When TaCr2 (P6_3/mmc) is calculated with DFT-PBE, the density of states within about 0.4 eV of the Fermi energy is 0.974 states/eV per atom.
When Si4Ge3C (P-43m) is calculated with DFT (LDA), the density of states within about 0.4 eV of the Fermi energy is 0.104 states/eV per atom.
When carbon replacing nitrogen (CN) in TiN (1 in every 16 substituted) is calculated with DFT-PBE, the density of states within about 0.4 eV of the Fermi energy is 0.414 states/eV per atom.
We ran vdW-DF-C09 on Pt2AgZn (Pmmm) (in-plane biaxial strain of +1%, (100)-oriented, i.e. {100} in the tetragonal setting) and found that its density of states within about 0.4 eV of the Fermi energy is 0.371 states/eV per atom.
We ran revPBE on a neutral missing indium atom (VIn) (next to 6 Au, 1 Hf, 2 In and 3 Zr) in HfZr3Au6In6 (Fmm2) (supercell of 32 atoms) and found that its density of states within about 0.4 eV of the Fermi energy is 0.678 states/eV per atom.
We ran DFT-r2SCAN on a neutral C vacancy (site 4 of 5) in Sn2Si4C5Ge (Cm) (36-atom cell) and found that its density of states within about 0.4 eV of the Fermi energy is 0.028 states/eV per atom.
When Ga4PN3 (P3m1) is calculated with DFT-PBE, the density of states within about 0.4 eV of the Fermi energy is 0.059 states/eV per atom.
We ran DFT-PBE on MgAl3B8 (P6/mmm) (remark: doubtful: the k-mesh, or the interpolation on it, may be too coarse) and found that its density of states within about 0.4 eV of the Fermi energy is 0.115 states/eV per atom.
When a neutral missing titanium atom (VTi) in ordered Hf0.5Ti0.5B (P2_1/m) (supercell of 32 atoms) is calculated with DFT-PBEsol, the density of states within about 0.4 eV of the Fermi energy is 0.555 states/eV per atom.
We ran DFT (LDA) on neutral boron on the silicon site (BSi) in Ti6BSi2 (P-62m) (supercell of 27 atoms) and found that its density of states within about 0.4 eV of the Fermi energy is 0.809 states/eV per atom.
We ran DFT-r2SCAN on A15 Cr3Si and found that its density of states within about 0.4 eV of the Fermi energy is 0.650 states/eV per atom.
When a neutral Hf interstitial in HfWN (P31m) (27-atom cell) is calculated with rSCAN, the density of states within about 0.4 eV of the Fermi energy is 0.340 states/eV per atom.